Rb₂LiMoF₆ (rubidium lithium molybdenum fluoride) (#225) was studied in HSE06, where its enthalpy of formation equals -2.84 eV/atom. In₆AlP₇ (indium aluminum phosphide) (#119) was studied in SOGGA11 (remark: doubtful: it includes the strain energy of another functional's geometry), where its enthalpy of formation equals -0.27 eV/atom. RbLi₂BiBr₃Cl₃ (#1) was studied in PBEsol, where its enthalpy of formation equals -1.51 eV/atom. Within RPA@r2SCAN, RbSnH (rubidium tin hydride) (#40) (remark: doubtful: it includes the strain energy of another functional's geometry) is found to have an enthalpy of formation of -0.22 eV/atom. Sc₂Co₂MnRuGe₄ (#21) was studied in PBEsol (remark: not the ground state), where its enthalpy of formation equals -0.50 eV/atom. Within r2SCAN+D3(BJ), InB3Sb2As2 (R3m) is found to have an enthalpy of formation of 0.23 eV/atom. BaRu2P2 (I4/mmm) was studied in PBEsol, where its enthalpy of formation equals -0.99 eV/atom. Within PBEsol, CsNa₂As (cesium sodium arsenide) (#225) is found to have an enthalpy of formation of -0.29 eV/atom.